- oxygen interstitial near the heterointerface of an amorphous HfO2 film on amorphous In2O3, 2.9 Å into the amorphous In2O3 from interface 2, bonded to 1 Hf + 2 In at charge +1, bonded to 4 In at charge -2: HSE06 (remark: one site in one model; one charge is only metastable; the glass itself may hold the carrier; the defect moves or rebonds away from this site; not converged with the cell's size; this method missed its lab check) transition level above valence band of amorphous In2O3 (0/-2) 2.08 eV, transition level below conduction band of amorphous In2O3 (0/-2) -0.04 eV, transition level above valence band of amorphous HfO2 (0/-2) 2.10 eV, transition level below conduction band of amorphous HfO2 (0/-2) 3.46 eV
- 2H-aluminium nitride, Ti-Sc pair (Ti_Al–Sc_Al), charge -1, spin 1, about Cs symmetry, nucleus: Al with 4 N at 1.84 to 1.90 Å, 3.16 Å from the atom with the most spin, mean of 2 alike: HSE06 (remark: the isotropic part lacks core polarization) isotropic ²⁷Al hyperfine coupling a 5.00 MHz, axial ²⁷Al hyperfine coupling b (A∥ = a + 2b) 0.57 MHz
- amorphous In-Zn oxide (In:Zn = 1:2), O atom (bonded to 2 In and 2 Zn; 3.54 Å from the defect) at interstitial H (charge -1; as a hydroxyl; nearest metals Zn at 2.3 Å, Zn at 2.5 Å, In at 2.6 Å, In at 2.6 Å and In at 2.8 Å): r2SCAN (remark: not checked against measurements; a learned potential made the glass; it may ionize in a larger cell; metals trap two of the electrons, and in HSE06 such forms are almost never as stable as charge +1; includes a lasting rearrangement of the glass; without the cell's charged background, about 0.2 eV higher per unit of positive charge; with the core hole its sign may differ) initial-state O 1s binding-energy shift (relative to its element's mean in the defect-free film) 0.48 eV, initial-state O 1s binding-energy shift (relative to the same atom without the defect) 0.21 eV
- isolated In adatom on clean m-ZrO2(-111): rev-vdW-DF2 (remark: the same calculation in r2SCAN+rVV10 missed its lab check on barriers) hopping diffusion barrier in the easiest direction 0.316 eV, hopping diffusion barrier in the second easiest direction 0.386 eV
- α-cristobalite SiO2(101) with 4.9 single silanols per nm², reaction Sn-O-H* + SiH3(NiPr2) → Sn-O-SiH3* + HNiPr2 (next cycle's ligand exchange; following O-H* + SnCl4 → O-SnCl3* + HCl and then O-SnCl3* + H2O → O-SnCl2(OH)* + HCl and then O-SnCl2(OH)* + H2O → O-SnCl(OH)2* + HCl and then O-SnCl(OH)2* + H2O → O-Sn(OH)3* + HCl; the grafted Sn is bonded to one O and one OH of the surface), 1.63 nm² cell: HSE06-D3(BJ)//r2SCAN+rVV10 (remark: not checked against measurements; the starting surface has a lower form) adsorption energy before reaction (negative if bound) -0.81 eV, reaction energy (from the separated reactants to the separated products, at the best site found) -0.75 eV
- clean α-Al2O3(0001), N atom (in C6H16NSi; bonded to 2 C and Si, and to Al of the surface) of the adsorbed product of the step SiH3* → SiH2* + H* (earlier: SiH3(NiPr2) dissociates at its bond to NiPr2), coverage 0.73 per nm²: r2SCAN ΔSCF on r2SCAN+rVV10 geometries (remark: not checked against measurements; the product may have lower forms) core-level N 1s binding-energy shift (relative to N bonded to 2 C and Si in gaseous SiH3(NiPr2)) -0.62 eV, initial-state part of the N 1s shift (relative to N bonded to 2 C and Si in gaseous SiH3(NiPr2)) 0.60 eV, final-state (screening) part of the N 1s shift (relative to N bonded to 2 C and Si in gaseous SiH3(NiPr2)) -1.22 eV
- amorphous In-Ga oxide (In:Ga = 1:2), O atom (bonded to 1 In and 2 Ga; to 2 In and 2 Ga without the defect; 2.47 Å from the defect) at interstitial H (charge +1; as a hydroxyl; nearest metals Ga at 2.5 Å, In at 2.9 Å, In at 2.9 Å, Ga at 3.0 Å and Ga at 3.2 Å): HSE06 on r2SCAN geometries (remark: such values missed their lab check; a learned potential made the glass; the structure isn't a minimum in HSE06) quadrupole coupling C_Q of ¹⁷O 4.05 MHz
- amorphous multicomponent oxide with In, Ga and Zn cations in a mole ratio of 3:2:1, O atom (neighbours Ga at 1.89 Å (which has 4 O), In at 2.22 Å (6 O), Zn at 2.25 Å (5 O), In at 2.46 Å (6 O), In at 2.54 Å (4 O); 3.01 Å from the defect) at an O vacancy (charge 0; the missing O was bonded to 1 In, 1 Ga and 1 Zn; nearest metals In at 1.8 Å, Ga at 2.5 Å, Zn at 2.6 Å, Zn at 2.7 Å and In at 3.3 Å): r2SCAN with half a core hole (remark: such values missed their lab check; a learned potential made the glass; it may ionize in a larger cell) shift of the onset of the O K-edge absorption (relative to the same atom without the defect) -0.63 eV, shift of the centroid of the O K-edge absorption (relative to the same atom without the defect) -0.13 eV
- NO on unpassivated In0.5Ga0.5As(110), coverage 0.69 per nm², intact: rev-vdW-DF2//r2SCAN+rVV10 (remark: the same calculation in r2SCAN+rVV10 missed its lab check; the alloy is an ordered stand-in; a bond of the surface opens) adsorption energy (negative if bound) -0.50 eV
- SiH3CH3 adsorbed on Ru/Si-terminated CsCl-type RuSi(110) precovered with 3.1 PF3 per nm², 0.97 nm² cell: rev-vdW-DF2 (remark: it may split as it lands) shortest bond from adsorbate Si to surface Ru 2.43 Å, shortest bond from adsorbate Si to surface Si 2.93 Å, shortest bond from adsorbate H to surface Ru 1.67 Å, C-H bond length within the adsorbate 1.10 Å, C-Si bond length within the adsorbate 1.88 Å, longest Si-H bond length within the adsorbate 1.85 Å
- Ru(CO)4* → Ru(CO)3* + CO* on Al/Ru-terminated RuAl(110): rev-vdW-DF2 (remark: this method missed its lab check; a bond is so stretched that an adsorbate may be little more than its pieces; a ligand is bound by another atom than usual; the barrier may be far too high, as the path may not begin at the reactant's lowest pose; it probably has a faster way to split; the saddle is mainly another motion than the bond's breaking; further bonds break past the saddle) activation barrier from the adsorbed reactant 0.67 eV
- COH* → CO* + H* on Al/Cu-terminated η2-CuAl(001) (axes b < c < a): optB88-vdW//rev-vdW-DF2 (remark: not checked against measurements) reaction energy (each species adsorbed separately) -0.85 eV